[r²SCAN] AuTi2Zn (Pmmm, orthorhombic): size of the spin moment per titanium atom with spin-orbit interaction included = 0.76 Bohr magnetons
[r2SCAN+U] Br6K2RbU (R3, rhombohedral): size of the spin moment per uranium atom with spin-orbit interaction included = 2.69 Bohr magnetons, net spin moment μ_S from a spin-orbit calculation = 2.90 μB per formula unit
[r2SCAN+rVV10] K2NpZr2S6 (C2/m): size of the spin moment per neptunium atom with spin-orbit interaction included = 3.30 Bohr magnetons
[r²SCAN] CrCmO4Cl (C2/m): magnitude of the Cm spin magnetic moment with spin-orbit coupling = 6.25 Bohr magnetons
[r²SCAN] CrIrTi2 (Fm-3m, cubic): size of the spin moment per titanium atom with spin-orbit interaction included = 0.41 Bohr magnetons, size of the spin moment per chromium atom with spin-orbit interaction included = 1.66 Bohr magnetons, net spin moment μ_S from a spin-orbit calculation = 0.84 μB per formula unit
[r2SCAN+U] Ca3Cu4O12Ra2Tl2 (I4/mmm, tetragonal): size of the spin moment per copper atom with spin-orbit interaction included = 0.55 Bohr magnetons
[r2SCAN+rVV10] Tl3CrNp3Se8 (R-3m): size of the spin moment per chromium atom with spin-orbit interaction included = 3.10 Bohr magnetons, size of the spin moment per neptunium atom with spin-orbit interaction included = 3.33 Bohr magnetons
[r²SCAN] Co3Ir12Rh (P4/mmm, tetragonal): size of the spin moment per cobalt atom with spin-orbit interaction included = 2.00 Bohr magnetons